First-principles data

- bare TiN(100), MoO2Cl2 adsorbed on a full inhibitor layer of 1,3-dimethylimidazol-2-ylidene (bound by IMe → C5H7N2* + ½ H2; 3.4 per nm²), less one molecule per cell,, 1.78 nm² cell: r2SCAN+rVV10 (remark: its electronic state is in doubt) closest approach of the molecule's Mo to any surface N atom 2.17 Å, closest approach of the molecule's O to any surface Ti atom 1.90 Å, Mo height of the precursor above the pristine layer's top heavy atom -2.4 Å, Bader charge of the adsorbate -1.59 e